Simulation summary

Calculations on a surface Ta atom (bonded to 5 N, and to F and C of the adsorbate; 0.1 Å below the adsorbate-free surface's top heavy atom) beside reacted hexafluorobutadiene (split into C4F2 (on N and Ta) and 4 × F (on Ta)) on clean, distorted cubic TaN(100) surface (surface concentration Γ = 0.65 nm⁻²) with r2SCAN ΔSCF on r2SCAN+rVV10 geometries (remark: its lab check passed, but had no case like this; the thin slab distorts; the surface is metastable, as it has a lower form; the slab is probably too thin, so it may be 0.4 eV off; its calibration, in a metal, may not carry over; other products may be lower) yield a core-level Ta 4f7/2 binding energy (from the Fermi level, calibrated to one measured line) of 25.06 eV.